Simulation summary

Task: estimate the BEEF-vdW result for Lu substituting for Y in orthorhombic Y₂Co₃ZnGe₄ in C222 (1 in 6).
Answer: N(E) within ~0.4 eV of EF 0.706 states/eV per atom, spin polarisation near the Fermi level -15.59 % and highest spin moment of any atom 0.845 μB

Task: estimate the DFT (r2SCAN) result for Zn substituting for Co in tetragonal NbVCo₂ in P4/mmm (1 in 16) (remark: doubtful).
Answer: N(E) within ~0.4 eV of EF 0.721 states/eV per atom, spin polarisation near the Fermi level 24.94 %, total magnetization of the cell 17 μB and highest spin moment of any atom 1.637 μB

Task: estimate the r2SCAN+SOC result for trigonal Ta₂WAlC₂ in P3m1.
Answer: N(E) within ~0.4 eV of EF 0.394 states/eV per atom

Q: What does DFT (PBEsol) give for S substituting for Se (site 1 of 2) in monoclinic Ge₅Se₆ in C2/m (16.7% S)?
A: The N(E) within ~0.4 eV of EF is 0.397 states/eV per atom.

Task: estimate the DFT (r2SCAN) result for NbRu3Co2Al4 in P4mm.
Answer: N(E) within ~0.4 eV of EF 0.554 states/eV per atom

Q: What does HSEsol give for La substituting for Sr in tetragonal SrCa₂Ga₂ in P4/mbm (1 in 6)?
A: The N(E) within ~0.4 eV of EF is 0.552 states/eV per atom.

Task: estimate the DFT (r2SCAN) result for Al substituting for Zn (site 1 of 3) in orthorhombic Ba₂MgAg₃Zn₄ in C222 (1 in 12).
Answer: N(E) within ~0.4 eV of EF 0.559 states/eV per atom

Task: estimate the MS-PBEl result for tetragonal Ba₂SrFeO₆ in I4/m.
Answer: N(E) within ~0.4 eV of EF 0.399 states/eV per atom, spin polarisation near the Fermi level -89.15 % and highest spin moment of any atom 2.351 μB

Q: What does DFT (PBEsol) give for neutral Ti on the Mo site (next to 7 Nb and 1 Ti) in orthorhombic TiNb₅Mo₆ in Immm (24-atom cell)?
A: The N(E) within ~0.4 eV of EF is 0.913 states/eV per atom.

Q: What does hybrid DFT (HSE06) give for Sn substituting for Al in orthorhombic La₅Pd₂Al in Fmmm (1 in 4)?
A: The N(E) within ~0.4 eV of EF is 0.863 states/eV per atom.

Task: estimate the vdW-DF3-opt1 result for a neutral Ru vacancy (4-fold site) in V2Ru3In in P4/mmm (24-atom cell).
Answer: N(E) within ~0.4 eV of EF 0.870 states/eV per atom

Q: What does DFT (PBEsol) give for neutral Ni on the Cu site in rhombohedral Ti₂Ni₃Cu₃ in R32 (32-atom cell)?
A: The N(E) within ~0.4 eV of EF is 0.508 states/eV per atom.